## amorphous InGaZnO4 of low density (4.75 g/cm³), O atom (neighbours Ga at 1.83 Å (which has 3 O), In at 2.13 Å (5 O), In at 2.15 Å (6 O); 2.91 Å from the defect) at an O vacancy (charge +1; the missing O was bonded to 2 Ga and 1 Zn; nearest metals Ga at 1.7 Å, Ga at 1.9 Å, Zn at 2.3 Å, Ga at 3.6 Å and In at 3.8 Å)
LAK on r2SCAN geometries results
remark: a learned potential made the glass; this form is never the stable one in HSE06
net s spin on the atom (in its PAW sphere): 0.004 electrons
net p spin on the atom (in its PAW sphere): 0.062 electrons

## SiMe2Cl2 adsorbed on bare Cu(111), coverage 1.14 per nm², reacted: split into SiC2H6Cl (on Cu) and Cl (on Cu), 1 Si-Cl bond opened
rev-vdW-DF2 results
remark: the same calculation in r2SCAN+rVV10 missed its lab check; other products may be lower
reactive adsorption energy from the gas (negative if exothermic): -0.81 eV

## α-cristobalite SiO2(101) with 4.9 single silanols per nm², etch step (*O)2SiF2 + HCl(g) + H2O(g) → (*O)SiClF2 + *OH + H2O(g) (HCl breaking the Si-O back bond, with H2O as the proton's relay; once the site has reacted with 1 HF), 1.63 nm² cell
ωB97M-V//r2SCAN+rVV10 with a CCSD(T) cluster correction results
remark: not checked against measurements
reaction energy (from the separated reactants to the separated products): 0.40 eV
reaction energy (from the separated reactants to the adsorbed products, before desorption): -0.17 eV

## 4H-silicon carbide, Rh atom occupying a Si lattice site, 4H, hexagonal silicon site, +1 charge state, defect density 1e20 cm⁻³, electron-phonon scattering neglected
r2SCAN + T-matrix and Boltzmann transport results
remark: this method missed its lab check on dopants that give free carriers
mean phonon-defect scattering rate from the mass change alone (2 THz): 0.63 ns⁻¹
mean phonon-defect scattering rate from the mass change alone (3 THz): 4.5 ns⁻¹
mean phonon-defect scattering rate from the mass change alone (4 THz): 26 ns⁻¹
mean phonon-defect scattering rate from the mass change alone (6 THz): 360 ns⁻¹
mean phonon-defect scattering rate from the mass change alone (8 THz): 89 ns⁻¹
mean phonon-defect scattering rate from the mass change alone (12 THz): 63 ns⁻¹

## bulk cubic P-43m HfO2
LDA on r2SCAN+rVV10 geometries results
remark: not checked against measurements
energy relative to the bulk monoclinic (P21/c) phase: 127.7 meV per cation

## nitrogen substituting for oxygen in amorphous indium gallium zinc oxide (In:Ga:Zn = 10:1:1), parent site O, CN = 4: Zn 2.03 Å, In 2.13 Å, In 2.16 Å, In 2.37 Å, Fermi level: CBM, references: ½N₂, ½O₂
HISS results
remark: a learned potential made the glass; not checked against measurements, and a related check on crystals missed; one site in one model; includes a lasting rearrangement of the glass
formation energy (charge +1): 5.50 eV

## process IrH₃(g) + e⁻ → IrH₂(g) + H⁺(g) + 2e⁻
ωB97M-V//ωB97X-D3(BJ) results
remark: not checked against measurements
thermochemical threshold energy at 0 K: 16.56 eV

## Σ83 (735)[11-2] symmetric tilt grain boundary in fluorite CoSi2
DFT (r2SCAN) results
remark: may depend on the cell's size
shortest Co-Co distance: 2.52 Å
shortest Co-Si distance: 2.16 Å
shortest Si-Si distance: 2.28 Å

## the gas-phase reaction GaH3 + H2S → GaH2(SH) + H2
transition-state theory on CCSD(T)//PBE0-D3(BJ) results
remark: not checked against measurements; the barrier from the reactants' complex may be much higher
log10 of the rate per molecule in s⁻¹ under 100 Pa of the co-reactant (200 °C): -0.7
log10 of the rate per molecule in s⁻¹ under 100 Pa of the co-reactant (300 °C): 0.0
log10 of the rate per molecule in s⁻¹ under 100 Pa of the co-reactant (400 °C): 0.6

## decomposition of surface-bound SiH₂N(CH₃)₂ to surface-bound N(CH₃)₂ and SiH₂ on silicon-terminated Mo₅Si₃(110)
harmonic transition-state theory on r2SCAN+rVV10//rev-vdW-DF2 results
remark: the same calculation in rev-vdW-DF2 missed its lab check on barriers
log10 of the forward rate constant in s⁻¹ (200 °C): 2.2
log10 of the forward rate constant in s⁻¹ (300 °C): 4.0
log10 of the forward rate constant in s⁻¹ (400 °C): 5.3
log10 of the backward rate constant in s⁻¹ (300 °C, per site at unit coverages): 3.2

## substitutional Bi on the W site in freestanding 2H-WSe₂ monolayer
r2SCAN+rVV10 with spin–orbit coupling results
remark: such values missed their lab check
transition level above valence band (-1/-2): 1.72 eV
transition level below conduction band (-1/-2): -0.30 eV
transition level relative to the vacuum level (-1/-2): -3.37 eV

## added fluorine atom in amorphous Ti₃₇Al₂₇C₃₆, in one cell, at the highest saddle of the easiest endless path, with nearby atoms Al 1.73, Ti 2.01, Al 2.54 Å away, without zero-point energy
DFT (r2SCAN) results
remark: not checked against measurements; a cell of the glass isn't fully settled; for H in metallic glasses such barriers are mostly above the measured ones; a learned potential made the glass
activation energy of permeation (per atom, from F2 gas): -2.58 eV
activation energy of diffusion: 1.71 eV

## reaction cyclo[C(CH2CH3)CH2CH2CHCH]* → EtCpH* + H* on Ru(10-15), EtCpH: 1-ethylcyclopentadiene
RPBE//rev-vdW-DF2 results
activation barrier from the adsorbed reactant: 0.18 eV

## Si(100)-(2×1) with one NH₂ and one H coadsorbed on each dimer in a non-alternating arrangement along the row, C atom (in CO; bonded to O, and to N and Si of the surface) of reacted CO (turned into CH2NO (with NH2 from the slab, on Si)), surface coverage 0.85 nm⁻²
PBEsol ΔSCF on r2SCAN+rVV10 geometries results
remark: not checked against measurements; other products may be lower; less sure, as electrons probably drifted into a level that the hole pulls down
core-level C 1s binding-energy shift (relative to C bonded to O in gaseous CO): -5.43 eV

## gaseous hexafluoroacetylacetone (enol) (Hhfac), F atom (bonded to C; F-C 1.35 Å; one of 3 alike), isolated molecule
PBEsol ΔSCF on r2SCAN+rVV10 geometries results
core-level F 1s binding energy (from the vacuum level, calibrated to one measured line): 694.38 eV
core-level F 1s binding-energy shift (relative to F bonded to H in gaseous HF): 0.07 eV

## CHCHCHCHCC* dissociation to CHCCHCHCC* + H* at the (110) surface of molybdenum
r2SCAN+rVV10//rev-vdW-DF2 results
remark: the same calculation in rev-vdW-DF2 missed its lab check
activation barrier from the adsorbed reactant: 0.22 eV

## strontium palladium arsenide SrPd₂As₂ (I4/mmm, tetragonal), structure optimized with r2SCAN
HSE06 + Boltzmann transport with a constant mean free path results
remark: not checked against measurements
transverse orbital magnetoresistance Δρ/ρ (averaged over three axes, with field times mean free path at 100 T nm): 0.53 %
transverse orbital magnetoresistance Δρ/ρ (averaged over three axes, with field times mean free path at 1000 T nm): 20 %
longitudinal orbital magnetoresistance Δρ/ρ (averaged over three axes, with field times mean free path at 100 T nm): 0.19 %
longitudinal orbital magnetoresistance Δρ/ρ (averaged over three axes, with field times mean free path at 1000 T nm): 8.7 %

## beta-gallium(III) oxide, complex of the O vacancy and the O vacancy, at O sites with 3 Ga neighbors (average 1.87 Å) and 3 Ga neighbors (average 1.87 Å), spin moment 1 μB in the +1 charge state and 0 μB in the 0 charge state, with the +1 charge state in a metastable structure
DD-r2SCAN results
remark: one charge is never the lowest (negative U)
mass-weighted displacement ΔQ between the charge states (+1/0): 3.44 amu^½ Å
largest displacement of an atom between the charge states (+1/0): 0.25 Å

## splitting of surface-bound SiH₃CH₃ into surface-bound CH₃ and SiH₃ on the Si-terminated (210) face of TiSi (b shortest, a longest)
harmonic transition-state theory on RPBE//rev-vdW-DF2 results
log10 of the forward rate constant in s⁻¹ (200 °C): -1.4
log10 of the forward rate constant in s⁻¹ (300 °C): 1.1
log10 of the forward rate constant in s⁻¹ (400 °C): 2.8
log10 of the backward rate constant in s⁻¹ (300 °C, per site at unit coverages): 6.9
log10 of the reaction probability per collision from the gas (300 °C): -12.7

## a-In–Ga–Zn–O with cation ratio In:Ga:Zn = 1:3:6, O atom (bonded to 1 Ga and 2 Zn; 2.66 Å from the defect) at interstitial H (charge -1; as a hydroxyl; nearest metals Zn at 2.5 Å, Ga at 2.5 Å, In at 2.6 Å, Zn at 2.6 Å and Zn at 2.9 Å)
DFT (r2SCAN) results
remark: such values missed their lab check; a learned potential made the glass; metals trap two of the electrons, and in HSE06 such forms are almost never as stable as charge +1; includes a lasting rearrangement of the glass
quadrupole coupling C_Q of ¹⁷O: 4.57 MHz
field-gradient asymmetry η: 0.11

## wurtzite-structure GaN containing 16.7 at.% magnesium and 16.7 at.% zirconium relative to total cations, (0001) film, equibiaxial strain 0%, one SQS realization, cell contents Ga₃₂Mg₈Zr₈N₄₈
DFT-PBEsol results
remark: not checked against measurements
longitudinal sound speed along c at open circuit: 6.86 km/s

## short-circuited SrRuO₃/PbTiO₃/SrRuO₃ (001) capacitor with a tetragonal P4mm film and SrO-terminated electrodes, 17 cation planes thick, ending in TiO2, cubic perovskite SrRuO3 strained to fit the film, abrupt single-domain model, with Zr in place of all the outermost cations at its top interface
PBEsol on r2SCAN+rVV10 geometries results
remark: not checked against measurements; sensitive to spin; a band edge is near the Fermi level in r2SCAN+rVV10, so carriers may spill into the film; carriers spilled into the film in r2SCAN+rVV10, so barriers and fields reflect a pinned band edge, not the interface; such voltages were far off in lab checks, mostly with the wrong sign
built-in voltage (top electron barrier minus bottom, at zero displacement field): -0.21 V

## Σ5 (310)[001] symmetric tilt CSL boundary in L1₂ Al₃Sc with Al substituted by Mn, area per solute atom of 1.06 nm²
DFT-PBEsol results
remark: not checked against measurements
segregation energy from a substitutional site in bulk Al3Sc (negative if bound) (most stable site): -1.32 eV

## clean α-Al₂O₃(0001), surface Al atom (bonded to 5 O; 1.5 Å below the adsorbate-free surface's top heavy atom) beside reacted BCl3 (split into BCl2 (on Al and O) and Cl (on Al)), surface coverage 0.73 nm⁻²
HSE06 ΔSCF on r2SCAN+rVV10 geometries results
remark: its lab check passed, but had no case like this; its calibration, in a metal, may not carry over; other products may be lower
core-level Al 2p3/2 binding energy (from the vacuum level of the adsorbate-free surface, calibrated to one measured line): 78.88 eV